DFT results

compound, symmetry, case, functional, volume [Å³ per atom]
ordered Ga0.25Al0.75As0.25Sb0.75, R3m, +1.5% [1-100] uniaxial strain, DFT-PBEsol, 27.6
ordered Sn0.25Si0.125Ge0.625, Cm, -, vdW-DF3-opt2, 25.3
ordered Si0.5Sn0.5, Cm, -, PET-OMat-S (machine-learned potential), 27.5
Mo4Cu3Pt, Fmm2, -, DFT (r2SCAN), 14.0